Computed values

| formula | case | method | remark | valence-band maximum (VBM) of the upper half-slab on the absolute vacuum scale [eV] | lowest unoccupied eigenvalue of the upper half of the slab, aligned to the vacuum level [eV] |
|---|---|---|---|---|---|
| initially bare α-Al2O3(1-102), after replacing 6.6 O per nm² by S | in-plane supercell area: 1.22 nm2 | HSE06//r2SCAN+rVV10 | a rebuilt layer, which a real surface needn't reach | -7.02 | -2.99 |
| GaN(10-10), with one OH on each top Ga and one H on each top N, after replacing 4.1 OH per nm² by F | 0.99 nm² cell | r2SCAN+rVV10 | - | -7.54 | -4.62 |
| initially bare In0.5Ga0.5As(110), after adsorbing 2.7 Cl per nm² | 1.46 nm² cell | r2SCAN+rVV10 | a rebuilt layer, which a real surface needn't reach; the alloy is an ordered stand-in; this method missed its lab check on level shifts | -6.09 | -4.89 |
| initially bare diamond(100), with symmetric dimers (2×1), after adsorbing 7.9 HF per nm² | 1.01 nm² cell | r2SCAN+rVV10 | r2SCAN+rVV10's magnetism here may be an artefact; this method missed its lab check on level shifts | -6.69 | -1.23 |
| 4H-SiC(0001)–H (one H per topmost Si) after Cl substitution at 9.2 sites per nm² | in-plane supercell area: 0.98 nm2 | r2SCAN+rVV10 | a rebuilt layer, which a real surface needn't reach; on the hexagonally stacked one of this polytype's two terraces; this method missed its lab check on level shifts | -6.90 | -4.32 |
| initially bare Si(111), with adatoms and rest atoms (2×2), after adsorbing 19.5 F per nm² | 1.53 nm² cell | HSE06//r2SCAN+rVV10 | a rebuilt layer, which a real surface needn't reach; r2SCAN+rVV10 missed its lab check on level shifts | -7.28 | -5.14 |
| Ge(110) bearing one H per top Ge atom, following adsorption of 4.4 HCl per nm² | in-plane supercell area: 1.36 nm2 | HSE06//r2SCAN+rVV10 | a rebuilt layer, which a real surface needn't reach; r2SCAN+rVV10 missed its lab check on level shifts | -5.68 | -4.05 |
| MgO(111), fluorinated (13.1 μ-F per nm²), with 2.2 HF adsorbed per nm² | in-plane supercell area: 0.92 nm2 | HSE06//r2SCAN+rVV10 | - | -9.54 | -2.37 |
| initially bare rutile SnO2(110), after replacing 7.0 O per nm² by S | in-plane supercell area: 1.29 nm2 | r2SCAN+rVV10 | sensitive to the slab's thickness | -6.32 | -5.10 |
| initially bare α-MoO3(010), after replacing 0.8 O per nm² by S | in-plane supercell area: 1.29 nm2 | HSE06//r2SCAN+rVV10 | the slab may be too thin | -8.80 | -6.11 |
| initially clean anatase TiO₂(001) after adsorption of 3.1 HF/nm² | in-plane supercell area: 1.28 nm2 | r2SCAN+rVV10 | a rebuilt layer, which a real surface needn't reach; the starting surface has a lower form | -7.88 | -5.14 |
| α-quartz SiO2(10-10) with 7.6 vicinal silanols per nm², after adsorbing 6.1 HF per nm² | in-plane supercell area: 1.31 nm2 | HSE06//r2SCAN+rVV10 | - | -9.11 | -1.45 |
| a rearranged form of amorphous Ta2O5 with OH, after adsorbing 4.7 HCl per nm² | 1.27 nm² cell | r2SCAN+rVV10 | a rebuilt layer, which a real surface needn't reach; one patch of a glass that a learned potential made; the starting surface has a lower form | -7.61 | -4.69 |
| initially clean GaAs(110) after adsorption of 3.0 F atoms per nm² | in-plane supercell area: 1.35 nm2 | HSE06//r2SCAN+rVV10 | a rebuilt layer, which a real surface needn't reach; r2SCAN+rVV10 missed its lab check on level shifts | -6.32 | -4.53 |
| S-substituted bixbyite Y₂O₃(111) (9.3 O per nm² replaced by S, starting from the bare surface) | in-plane supercell area: 1.94 nm2 | HSE06//r2SCAN+rVV10 | a rebuilt layer, which a real surface needn't reach | -6.51 | -3.00 |